DFT results

| formula | space group | functional | distance to the next conduction band [eV] | hole mass [m_e] | hole density of states mass [m_e] | effective density of valence states at 300 K [per cm³] | distance to the next valence band [eV] |
|---|---|---|---|---|---|---|---|
| Ba₂CePtO₆ | Fm3̄m | DFT-r2SCAN | 0.17 | 1.9 | 8.9 | 6.7e+20 | 0.00 |
| K₃CeF₇ | Cm | DFT-r2SCAN | 0.11 | 14 | 13 | 1.1e+21 | 0.00 |
| NaTlCeF₆ | P3̄1c | DFT-r2SCAN | 0.00 | 6.8 | 6.3 | 4e+20 | 0.00 |
| LaGa(PO₄)₂ | P3̄ | DFT-r2SCAN | 0.01 | 2.4 | 4.4 | 2.3e+20 | 0.00 |
| Li₂SrPuO₆ | R3̄ | DFT-r2SCAN | 0.97 | 5.2 | 15 | 1.4e+21 | 0.02 |
| cubic double perovskite Ba₂ZnUO₆ | - | DFT-r2SCAN | 0.85 | 1.5 | 13 | 1.2e+21 | 0.00 |
| Ba2CdUO6 | C2/m | DFT-r2SCAN | 0.74 | 1.4 | 3.9 | 2e+20 | 0.10 |
| ammonium lanthanum sulfate (NH₄La(SO₄)₂) | P2₁/m | DFT-r2SCAN | 0.00 | 12 | 9.4 | 7.2e+20 | 0.00 |
| CaCe(BO₃)₂ | R3̄ | DFT-r2SCAN | 0.14 | 5.8 | 11 | 9.5e+20 | 0.05 |
| CeCd(AsO₄)₂ | I4̄m2 | DFT-r2SCAN | 0.00 | 3.7 | 9.9 | 7.8e+20 | 0.03 |